DFT results

monoclinic ZrO2 (space group P21/c), Mo on Zr's site, charge +1, spin 1/2, about C1 symmetry, nucleus: Zr with 7 O at 2.05 to 2.27 Å, 3.43 Å from the atom with the most spin
functional: DD-PBE0 on HSE06 geometries
remark: not checked against measurements
e²qQ/h (⁹¹Zr): -26.7 MHz

HfZrO4 (space group Pc), W on Hf's site next to a vacancy of Hf, polar orthorhombic phase, Hf and Zr in alternate (001) planes, charge -1, spin 1/2, about C1 symmetry, nucleus: Zr with 7 O at 2.03 to 2.30 Å, 4.17 Å from the atom with the most spin
functional: HSE06
remark: this charge is never the stable one
e²qQ/h (⁹¹Zr): 22.6 MHz
quadrupolar asymmetry parameter η_Q: 0.06
N↑ − N↓ in the atom's Voronoi cell: 0.006 electrons
net s-electron spin within the atom's projector augmented-wave sphere: 0.002 electrons
N_p↑ − N_p↓ in the atom's PAW sphere: 0.001 electrons
d-orbital spin population in the atom's PAW sphere: 0.003 electrons